Calculated properties

Compound, Space group, System, Method, Remark, Result
tetragonal BaTiO3, P4mm, Cu on Ba's site, HSE06, "By its imaginary polar vibration the perfect crystal would distort at 0 K, and these numbers are for the undistorted form", (+/0) donor level above the valence band 0.99 eV; (+/0) donor level below the conduction band 2.36 eV; (0/−) acceptor level above the valence band 2.67 eV; (0/−) acceptor level below the conduction band 0.68 eV
B13C2Li, "Imma, no. 74", "B vacancy, site 4e at 0 0.25 0.86", r²SCAN with HSE06 band edges, further charges may be stable, (+/0) donor level above the valence band 0.65 eV; (+/0) donor level below the conduction band 2.74 eV; (0/−) acceptor level above the valence band 1.03 eV; (0/−) acceptor level below the conduction band 2.36 eV
CuNdS2, "P2_1/c, no. 14", interstitial S, r²SCAN with HSE06 band edges, further charges may be stable; 4f levels left out, (0/2−) transition level above the valence band 1.78 eV; (0/2−) transition level below the conduction band 0.29 eV
Nb2O5, "P1, no. 1", "C-for-O substitution, site 1a at 0.44 0.32 0.56", DD-RSH-CAM, -, (2+/+) double donor level above the valence band 1.87 eV; (2+/+) double donor level below the conduction band 2.16 eV; (−/2−) double acceptor level above the valence band 2.40 eV; (−/2−) double acceptor level below the conduction band 1.63 eV
rutile GeO2, "P4_2/mnm, no. 136", H–vacancy complex (H_i–V_Ge), HSE06, v_Ge–H_i can rearrange into a lower defect, (2−/3−) triple acceptor level above the valence band 1.71 eV; (2−/3−) triple acceptor level below the conduction band 2.03 eV
CaGeO3 wollastonite, -, interstitial Ge, r²SCAN with HSE06 band edges, further charges may be stable, (4+/2+) transition level above the valence band 1.44 eV; (4+/2+) transition level below the conduction band 3.98 eV; (2+/0) transition level above the valence band 3.84 eV; (2+/0) transition level below the conduction band 1.58 eV
Ba6S2SeTe3, "C2/m, no. 12", "La-for-Ba substitution, site 4i at 0.24 0 0.73", r²SCAN+rVV10 with HSE06 band edges, -, (+/0) donor level above the valence band 2.31 eV; (+/0) donor level below the conduction band 0.04 eV
Al7BN8, Cm, Na on B's site, r²SCAN with HSE06 band edges, further charges may be stable, (−/2−) double acceptor level above the valence band 1.72 eV; (−/2−) double acceptor level below the conduction band 3.36 eV
AlO4V, "C2/m, no. 12", Mg-for-Al substitution, DD-RSH-CAM, -, (+/0) donor level above the valence band 1.35 eV; (+/0) donor level below the conduction band 3.72 eV; (0/−) acceptor level above the valence band 1.68 eV; (0/−) acceptor level below the conduction band 3.39 eV
Mg2O7Te2, "Cm, no. 8", "F-for-O substitution, site 4b at 0.39 0.19 0.68", r²SCAN with HSE06 band edges, -, (+/−) transition level above the valence band 2.34 eV; (+/−) transition level below the conduction band 2.15 eV
chalcopyrite GeP2Zn, "I-42d, no. 122", interstitial Ge, HSE06, -, (2+/0) transition level above the valence band 0.92 eV; (2+/0) transition level below the conduction band 0.97 eV; (0/−) acceptor level above the valence band 1.69 eV; (0/−) acceptor level below the conduction band 0.20 eV; (−/2−) double acceptor level above the valence band 1.70 eV; (−/2−) double acceptor level below the conduction band 0.19 eV
cubic OSZr, -, interstitial H atom, r²SCAN with HSE06 band edges, -, (+/−) transition level above the valence band 2.76 eV; (+/−) transition level below the conduction band 0.78 eV
SrPTe3, P21/c, interstitial H, DD-RSH-CAM, -, (+/−) transition level above the valence band 1.06 eV; (+/−) transition level below the conduction band 0.89 eV
cubic In2O3, -, "P-for-In substitution, site 24d at 0.28 0 0.25", HSE06, further charges may be stable, (2+/+) double donor level above the valence band 2.50 eV; (2+/+) double donor level below the conduction band 0.10 eV; (+/0) donor level above the valence band 2.57 eV; (+/0) donor level below the conduction band 0.03 eV
I4O12Sn, "P-1, no. 2", interstitial O, r²SCAN+rVV10 with HSE06 band edges, -, (+/0) donor level above the valence band 1.73 eV; (+/0) donor level below the conduction band 2.47 eV; (0/2−) transition level above the valence band 2.20 eV; (0/2−) transition level below the conduction band 2.01 eV
O6Sc2Te, "P4_2/mnm, no. 136", interstitial Te, HSE06, -, (6+/4+) transition level above the valence band 0.60 eV; (6+/4+) transition level below the conduction band 3.75 eV; (4+/2+) transition level above the valence band 1.98 eV; (4+/2+) transition level below the conduction band 2.37 eV
AgS3Ta, "Cmcm, no. 63", vanadium-for-Ta substitution, r²SCAN with HSE06 band edges, -, (0/−) acceptor level above the valence band 0.22 eV; (0/−) acceptor level below the conduction band 0.17 eV
GaLa3O6, "Cmc2_1, no. 36", "O vacancy, site 8b at 0.16 0.01 0.27", DD-RSH-CAM, further charges may be stable, (2+/+) double donor level above the valence band 4.43 eV; (2+/+) double donor level below the conduction band 2.32 eV; (+/0) donor level above the valence band 5.49 eV; (+/0) donor level below the conduction band 1.25 eV
cassiterite (O2Sn), -, Be-for-Sn substitution, DD-RSH-CAM, -, (2+/+) double donor level above the valence band 2.15 eV; (2+/+) double donor level below the conduction band 1.99 eV; (−/2−) double acceptor level above the valence band 2.87 eV; (−/2−) double acceptor level below the conduction band 1.27 eV
3C-SiC, F-43m, N on C's site next to interstitial H, r2SCAN, -, (2+/0) transition level above the valence band 0.76 eV
PtSbTm, "F-43m, no. 216", O-for-Sb substitution, r²SCAN with HSE06 band edges, 4f levels left out, (0/−) acceptor level above the valence band 0.01 eV; (0/−) acceptor level below the conduction band 0.60 eV
ordered InAs0.5P0.5, "I-42d, no. 122", Mg-for-In substitution, r²SCAN+rVV10 with HSE06 band edges, -, (0/−) acceptor level above the valence band 0.03 eV; (0/−) acceptor level below the conduction band 0.88 eV
Ag4CdS7Si2, "Cc, no. 9", "S vacancy, site 4a at 0.43 0.28 0.94", r²SCAN with HSE06 band edges, further charges may be stable, (2+/0) transition level above the valence band 0.83 eV; (2+/0) transition level below the conduction band 1.55 eV; (0/−) acceptor level above the valence band 1.89 eV; (0/−) acceptor level below the conduction band 0.49 eV; (−/2−) double acceptor level above the valence band 2.30 eV; (−/2−) double acceptor level below the conduction band 0.08 eV
Cu2GaO4Sc, "P-3m1, no. 164", antisite Ga on the Sc sublattice, r²SCAN with HSE06 band edges, -, (+/0) donor level above the valence band 0.13 eV; (+/0) donor level below the conduction band 2.39 eV